At the rigid-ion Morse (force field) level, Ba2ZrSnO6 (space group P4/mmm, #123) shows a shear modulus (VRH average) of 99.10 GPa, a VRH Young's modulus of 248.2 GPa, a single-crystal elastic constant C11 of 324.9 GPa, a single-crystal elastic constant C12 of 88.79 GPa, a single-crystal elastic constant C13 of 90.37 GPa and a single-crystal elastic constant C33 of 315.0 GPa.
According to DFT (r2SCAN), In2SnSe (space group Pmm2, #25) has a calculated density of 5.340 g/cm³ and a mean nearest-neighbour (NN) spacing of 2.779 Å.